Relaxed structures from a DFT study of RhCl adsorbed on Al/Rh-terminated RhAl(110) precovered with 5.9 Al(CH3) per nm²

They can include metastable forms and reference structures, such as a clean host or a free molecule. Learned potentials proposed many of the starting structures, and made any amorphous part.

A slab (Al38C6ClH18Rh33), relaxed in rev-vdW-DF2 with the first 32 atoms held:
96
Lattice="10.3569 0 0 -3.4523 9.7646 0 0 0 25" pbc="T T F"
Rh 0.863 1.221 6
Al 3.452 1.221 6
Rh 6.042 1.221 6
Al 8.631 1.221 6
Al 0 3.662 6
Rh 2.589 3.662 6
Al 5.178 3.662 6
Rh 7.768 3.662 6
Rh -0.863 6.103 6
Al 1.726 6.103 6
Rh 4.315 6.103 6
Al 6.905 6.103 6
Al -1.726 8.544 6
Rh 0.863 8.544 6
Al 3.452 8.544 6
Rh 6.042 8.544 6
Al 0 0 8.114
Rh 2.589 0 8.114
Al 5.178 0 8.114
Rh 7.768 0 8.114
Rh -0.863 2.441 8.114
Al 1.726 2.441 8.114
Rh 4.315 2.441 8.114
Al 6.905 2.441 8.114
Al -1.726 4.882 8.114
Rh 0.863 4.882 8.114
Al 3.452 4.882 8.114
Rh 6.042 4.882 8.114
Rh -2.589 7.324 8.114
Al 0 7.324 8.114
Rh 2.589 7.324 8.114
Al 5.179 7.324 8.114
Rh 0.843 1.232 10.224
Al 3.458 1.221 10.225
Rh 6.044 1.221 10.241
Al 8.64 1.221 10.239
Al 5.176 3.649 10.217
Rh 7.786 3.646 10.202
Al -0.009 3.663 10.233
Rh 2.58 3.661 10.23
Rh -0.836 6.091 10.222
Al 1.72 6.114 10.228
Rh 4.3 6.119 10.209
Al 6.913 6.129 10.232
Al -1.74 8.525 10.242
Rh 0.88 8.532 10.209
Al 3.459 8.547 10.237
Rh 6.019 8.562 10.216
Rh 2.629 0.045 12.28
Al 1.703 2.457 12.338
Rh 6.007 4.817 12.265
Al 3.463 4.872 12.286
Al 8.533 4.924 12.315
Rh -2.565 7.302 12.289
Al 1.732 9.761 12.349
Rh 7.764 0.025 12.375
Al 6.92 2.428 12.353
Rh -0.869 2.484 12.449
Rh 0.851 4.91 12.43
Al 5.185 7.225 12.398
Rh 2.565 7.328 12.407
Al -0.05 7.391 12.425
Al -3.359 9.755 12.397
Rh 4.304 2.438 12.471
Al 3.267 1.114 14.333
Al 5.293 3.796 14.324
Rh 6.063 8.46 14.282
Al 8.905 1.07 14.441
Al -0.259 3.881 14.372
Al 1.901 6.01 14.354
Al 3.57 8.524 14.415
Cl 7.337 7.473 15.875
C 2.669 9.013 16.117
H 6.137 0.346 16.228
C 2.863 1.162 16.25
C -0.713 4.468 16.192
C 2.385 5.707 16.24
H 1.616 8.688 16.15
C 5.532 3.819 16.267
H -0.614 5.562 16.265
C 8.908 1.296 16.416
H 8.59 4.228 16.402
H 3.416 6.039 16.444
H 2.305 0.255 16.534
H 2.221 2.033 16.473
H 2.317 4.638 16.497
H 6.174 2.978 16.578
H 6.022 4.758 16.572
H -0.443 1.602 16.747
H 8.19 2.04 16.793
H 4.584 3.724 16.816
H 8.692 0.329 16.89
H 3.757 1.24 16.885
H 1.72 6.253 16.925
H -0.101 4.01 16.983
H 3.175 8.594 17.001

A slab (Al38C6ClH18Rh33), relaxed in rev-vdW-DF2 with the first 32 atoms held:
96
Lattice="10.3569 0 0 -3.4523 9.7646 0 0 0 25" pbc="T T F"
Rh 0.863 1.221 6
Al 3.452 1.221 6
Rh 6.042 1.221 6
Al 8.631 1.221 6
Al 0 3.662 6
Rh 2.589 3.662 6
Al 5.178 3.662 6
Rh 7.768 3.662 6
Rh -0.863 6.103 6
Al 1.726 6.103 6
Rh 4.315 6.103 6
Al 6.905 6.103 6
Al -1.726 8.544 6
Rh 0.863 8.544 6
Al 3.452 8.544 6
Rh 6.042 8.544 6
Al 0 0 8.114
Rh 2.589 0 8.114
Al 5.178 0 8.114
Rh 7.768 0 8.114
Rh -0.863 2.441 8.114
Al 1.726 2.441 8.114
Rh 4.315 2.441 8.114
Al 6.905 2.441 8.114
Al -1.726 4.882 8.114
Rh 0.863 4.882 8.114
Al 3.452 4.882 8.114
Rh 6.042 4.882 8.114
Rh -2.589 7.324 8.114
Al 0 7.324 8.114
Rh 2.589 7.324 8.114
Al 5.179 7.324 8.114
Rh 0.866 1.225 10.236
Rh 6.016 1.23 10.212
Al 8.624 1.229 10.225
Rh 2.59 3.665 10.244
Al 5.173 3.668 10.243
Rh 7.788 3.651 10.222
Rh -0.843 6.082 10.206
Al 1.737 6.102 10.238
Rh 4.317 6.102 10.192
Al 6.893 6.096 10.21
Al -1.716 8.542 10.217
Al 3.454 8.539 10.215
Rh 6.037 8.543 10.189
Rh 0.849 8.561 10.224
Al 3.456 1.214 10.259
Al -0.005 3.667 10.257
Rh 7.782 0.046 12.281
Al 1.719 2.443 12.322
Al 6.887 2.46 12.34
Rh 6.036 4.862 12.283
Rh -2.559 7.34 12.252
Al 0.027 7.313 12.33
Rh 2.587 7.318 12.275
Al 6.9 9.752 12.3
Rh 4.316 2.398 12.435
Al 3.414 4.829 12.441
Rh 0.829 4.888 12.435
Al 8.556 4.927 12.415
Al 5.238 7.407 12.444
Al 1.791 9.712 12.431
Rh 9.485 2.446 12.478
Rh -0.869 9.74 12.482
Al 8.559 0.997 14.337
Rh 4.341 6.123 14.299
Al -1.906 8.324 14.327
Al 3.387 1.271 14.392
Al 0.025 3.687 14.394
Al 5.274 3.85 14.432
Al 1.89 6.299 14.43
H 6.184 2.021 16.074
C 6.088 3.117 16.076
C 1.072 6.975 16.093
H 1.234 8.067 16.134
H 7.093 3.554 16.206
H -0.003 6.781 16.2
C -2.322 7.971 16.207
C 8.663 0.609 16.255
C 3.128 1.42 16.333
C 0.108 3.704 16.355
H -2.174 6.893 16.388
H 6.964 8.156 16.38
H 4.672 9.436 16.472
H 9.711 0.468 16.565
H 2.115 1.096 16.617
Cl 4.433 6.136 16.588
H 3.269 2.452 16.688
H 1.055 4.135 16.715
H 0.004 2.699 16.786
H -0.707 4.326 16.763
H 3.843 0.782 16.88
H 8.239 1.41 16.877
H -1.733 8.528 16.947
H 5.499 3.41 16.958
H 1.589 6.543 16.963

A slab (Al38C6H18Rh32), relaxed in rev-vdW-DF2 with the first 32 atoms held:
94
Lattice="10.3569 0 0 -3.4523 9.7646 0 0 0 25" pbc="T T F"
Rh 0.863 1.221 6
Al 3.452 1.221 6
Rh 6.042 1.221 6
Al 8.631 1.221 6
Al 0 3.662 6
Rh 2.589 3.662 6
Al 5.178 3.662 6
Rh 7.768 3.662 6
Rh -0.863 6.103 6
Al 1.726 6.103 6
Rh 4.315 6.103 6
Al 6.905 6.103 6
Al -1.726 8.544 6
Rh 0.863 8.544 6
Al 3.452 8.544 6
Rh 6.042 8.544 6
Al 0 0 8.114
Rh 2.589 0 8.114
Al 5.178 0 8.114
Rh 7.768 0 8.114
Rh -0.863 2.441 8.114
Al 1.726 2.441 8.114
Rh 4.315 2.441 8.114
Al 6.905 2.441 8.114
Al -1.726 4.882 8.114
Rh 0.863 4.882 8.114
Al 3.452 4.882 8.114
Rh 6.042 4.882 8.114
Rh -2.589 7.324 8.114
Al 0 7.324 8.114
Rh 2.589 7.324 8.114
Al 5.179 7.324 8.114
Rh 6.012 1.231 10.225
Al 8.63 1.219 10.223
Al 5.178 3.664 10.223
Rh 7.796 3.652 10.224
Rh -0.844 6.08 10.225
Al 1.728 6.104 10.223
Rh 4.318 6.108 10.195
Al 6.901 6.106 10.205
Al -1.728 8.543 10.223
Al 3.455 8.541 10.205
Rh 6.038 8.54 10.195
Rh 0.844 8.568 10.225
Rh 0.865 1.224 10.252
Al 3.454 1.219 10.255
Al -0.002 3.663 10.255
Rh 2.587 3.659 10.252
Rh 7.788 0.01 12.286
Al 1.723 2.443 12.333
Al 6.904 2.441 12.298
Al 3.469 4.904 12.326
Rh 6.02 4.872 12.287
Rh -2.586 7.348 12.288
Al 0.001 7.324 12.301
Rh 2.586 7.3 12.286
Al 6.888 9.743 12.326
Al 8.56 4.933 12.412
Al 1.795 9.716 12.419
Rh 4.322 2.435 12.484
Rh 9.485 2.448 12.485
Rh 0.854 4.888 12.485
Al 5.178 7.324 12.482
Rh -0.855 9.761 12.484
Al 8.46 1.055 14.312
Al 5.353 3.821 14.313
Al 1.835 6.311 14.313
Al -1.825 8.334 14.313
Al 3.405 1.254 14.405
Al 0.012 3.653 14.407
C 8.188 0.842 16.25
C 5.63 4.017 16.251
C 1.97 6.615 16.253
C -1.934 8.025 16.254
H 7.359 0.136 16.422
C 3.255 1.364 16.367
C 0.059 3.617 16.376
H 6.535 4.622 16.425
H -2.259 6.988 16.439
H 2.407 7.61 16.434
H 9.081 0.426 16.744
H 2.299 0.955 16.725
H 3.335 2.401 16.724
H 4.788 4.551 16.723
H 2.629 5.874 16.735
H -2.682 8.689 16.722
H 7.945 1.79 16.755
H -0.05 2.597 16.773
H 5.748 3.057 16.775
H 0.993 4.038 16.775
H -0.773 4.218 16.785
H 0.995 6.566 16.762
H -0.978 8.189 16.775
H 4.061 0.787 16.853
